At the HSE06 on r2SCAN+rVV10 geometries level, α-In2Se3-type monolayer Al2SeTe2 (Se-Al-Te-Al-Te, bottom to top) (the polar form is the one with its fourfold metal below, uniform polarization reversal at fixed lattice) (remark: not checked against measurements; not at this method's own saddle) shows a switching barrier, polar → reversed form of 153.92 meV per 5-atom cell.